Simulation summary

formula  space group  system  theory  gap of the paramagnet by DMFT [eV]  paramagnet's largest lasting local moment along one axis by DMFT [μB]  largest instantaneous local moment along one axis by DMFT [μB]
RbCoF3  Pm-3m  double counting: following, kelvin: 600  PBEsol+DMFT at 600 K, paramagnetic  6.0  2.9  2.94
LiCrSe₂  P-3m1, #164  double counting: following, kelvin: 600  PBEsol+DMFT at 600 K, paramagnetic  1.1  3.2  3.40
Sr₂VO₃Cl  P4/nmm, #129  double counting: following, kelvin: 600  PBEsol+DMFT at 600 K, paramagnetic  0.6  1.9  2.14